Simulation summary

Calculations on C2H3KS3 (P21/c) with r2SCAN+rVV10 yield a layer thickness between outermost nuclei of 9.21 Å, a layer spacing in the crystal of 7.55 Å and a shortest contact between layers of 2.62 Å.
Calculations on the (0001) surface of Ba₂H₃I (P-3m1, no. 164) (top layer a half layer of I, then Ba) with r2SCAN meta-GGA yield an outer atoms move out from slab middle (I) of -0.16 Å.
Calculations on a Ba vacancy defect in rock-salt BaSe (Fm-3m, no. 225) with r2SCAN+rVV10 with HSE06 band edges yield a zero phonon line (electron capture at charge -1) of 1.88 eV, a relaxation energy (electron capture at charge -1) of 0.35 eV, a mean phonon energy (electron capture at charge -1) of 15 meV, a lower bound on the Huang Rhys factor (electron capture at charge -1) of 23.1, a classical barrier to nonradiative capture (electron capture at charge -1) of 1.67 eV and an emission peak if radiative (electron capture at charge -1) of 1.53 eV.
Calculations on a Ga vacancy defect in cuspidine-type Ga₂O₉Pr₄ (4e (0.28, 0.69, 0.87)) with r2SCAN with HSE06 band edges (remark: further charges may be stable) yield a unpaired electrons (charge +1) of 0.00, a unpaired electrons (charge 0) of 1 and a unpaired electrons (charge -3) of 0.00.